Ga2SeS, As dopant on a S site (As_S) in a sheet, 1/8 substitution | HSE06 | calculated widest gap near the Fermi level 1.574 eV | calculated gap between filled and empty levels 0.952 eV | net spin moment of the cell 1 μB | largest spin moment on one atom 0.308 μB
tetragonal ZrNi5Al4 (110) surface (P4/mmm), slab thickness = 4.1 Å | r2SCAN | surface energy 1.68 J/m²
orthorhombic In3AsS2 (010) surface (Immm), slab thickness = 11.1 Å | r2SCAN | surface energy 0.30 J/m²
orthorhombic Hf2SnGeO8 (Pmmm), neutral Ge-site vacancy (V_Ge), 48-atom supercell | HSE06 | mean outward shift of the defect site's first shell of neighbours 0.303 Å | largest shift of a host atom 0.402 Å
FeNi6Ge (P4/mmm), neutral Ni-on-Ge antisite, 32-atom cell | vdW-DF2 | density of states within about 0.4 eV of the Fermi level 1.018 states/eV per atom | spin polarisation near the Fermi level -34.80 % | net spin moment of the cell 20.19 μB | largest spin moment on one atom 2.708 μB
Sc7CBr12 (R3), Cl substituting for Br (site 3 of 4), 1 in 24 | r2SCAN | substitution energy -0.45 eV
tetragonal Al4As3Sb (I-42m), S dopant on an As site (S_As) (site 1 of 2), 1/15 substitution | PBEsol | calculated widest gap near the Fermi level 0.939 eV | calculated gap between filled and empty levels 0.000 eV
monoclinic LaPdAl11 (C2/m), Co dopant on a Pd site (Co_Pd), 1/4 substitution | HSE06 | density of states within about 0.4 eV of the Fermi level 0.371 states/eV per atom
orthorhombic Pb4S3Se (100) surface (Pmmn), slab thickness = 10.5 Å | optB86b-vdW (remark: doubtful: the gap is so narrow that the bands may be crossed or inverted) | calculated band gap 0.02 eV
monoclinic Ba2YInAg2S2Se4 (C2/m) | HSE06 | mean distance from Y to its 6 nearest neighbours 2.885 Å | mean distance from In to its 6 nearest neighbours 2.817 Å
trigonal SrAg2SeTe (P3m1) | PBEsol (remark: doubtful: the gap is so narrow that the bands may be inverted) | hole mass (harmonic mean over directions) 0.138 m_e
rhombohedral Ni3Cu (R-3m) | HSE06 | net moment 0.63 μB per atom